Calculations on a CuNbO₃(0 1 0) slab [P1̄] (18.0 Å thick) with HISS yield a calculated bandgap energy of 2.71 eV. In experiments on bulk CuNbO3 (C2/m), the band gap is 2.0 eV (approximate value). With SOGGA, we obtain for IrSn2 [Fm-3m] a mean density of states in a window of roughly ±0.4 eV centred on EF of 0.449 states/eV per atom.